{"formula": "hydroxyl-terminated wurtzite ZnO(0001) with bridging OH at a surface density of 5.6 nm⁻²", "case": "surface Zn atom (bonded to 3 O, and to O of the adsorbate; 1.3 Å below the adsorbate-free surface's top heavy atom) beside adsorbed atomic O, coverage = 0.92/nm2", "xc": "PBEsol ΔSCF on r2SCAN+rVV10 geometries", "remark": "the slab has an unscreened polarization field; the slab's own field lowers the top's lines by roughly 0.2 eV against the substrate's; a bond of the surface opens", "binding energy offset of the zinc 2p3/2 photoemission peak from the substrate's own peak [eV]": 0.33}
{"formula": "α-cristobalite SiO2(101) with 4.9 single Si-OH groups per nm²", "case": "reaction O-V(NMe2)3* → O-VH(NMe2)2* + MeN=CH2 (β-hydride elimination; following O-H* + V(NMe2)4 → O-V(NMe2)3* + HNMe2; the grafted V is bonded to one O of the surface), 1.63 nm² supercell", "xc": "r2SCAN+rVV10", "remark": "the reference surface isn't in its lowest form", "R(V-H) in the transition-state geometry, new bond [Å]": 1.69, "TS bond length of the C–H bond that is cleaved [Å]": 2.22, "TS bond length of the V–N bond that is cleaved [Å]": 2.23, "lower bound on the imaginary vibrational wavenumber of the transition state [cm-1]": 243}